Computed values

corundum-type gallium oxide, Cl_{O}, charge +1, defect conc. 1E20 cm-3, w/o free-carrier scattering by PBEsol (partly with r²SCAN force constants) + T-matrix and Boltzmann transport (remark: the same calculation in r2SCAN missed its lab check on dopants that give free carriers) => mean phonon-defect scattering rate from the mass change alone (1.5 THz) 0.020 ns⁻¹, mean phonon-defect scattering rate from the mass change alone (2 THz) 0.063 ns⁻¹, mean phonon-defect scattering rate from the mass change alone (3 THz) 0.32 ns⁻¹, mean phonon-defect scattering rate from the mass change alone (4 THz) 0.67 ns⁻¹, mean phonon-defect scattering rate from the mass change alone (6 THz) 1.2 ns⁻¹, mean phonon-defect scattering rate from the mass change alone (8 THz) 12 ns⁻¹
zinc-blende silicon carbide, S_{C}, q = +1, S = 1/2, n_def = 1 × 10²⁰ cm⁻³, no scattering by free electrons or holes by HSE06 (partly with r²SCAN force constants) + T-matrix and Boltzmann transport (remark: the same calculation in r2SCAN missed its lab check on dopants that give free carriers; leaves out scattering by the defect's spin or reorientation) => mean phonon-defect scattering rate from the mass change alone (2 THz) 0.035 ns⁻¹, mean phonon-defect scattering rate from the mass change alone (3 THz) 0.19 ns⁻¹, mean phonon-defect scattering rate from the mass change alone (4 THz) 0.72 ns⁻¹, mean phonon-defect scattering rate from the mass change alone (6 THz) 5.8 ns⁻¹, mean phonon-defect scattering rate from the mass change alone (8 THz) 30 ns⁻¹, mean phonon-defect scattering rate from the mass change alone (12 THz) 17 ns⁻¹
indium gallium zinc oxide (R3m, no. 160), H_{O}, ordered crystal model, O site in a 1 Ga/3 Zn coordination shell, defect charge q = +1, N_def = 1×10^20 cm^-3, phonon-electron scattering omitted by r²SCAN + T-matrix and Boltzmann transport (remark: this method missed its lab check on dopants that give free carriers; the real, disordered material conducts heat much less well) => mean phonon-defect scattering rate from the mass change alone (1.5 THz) 0.023 ns⁻¹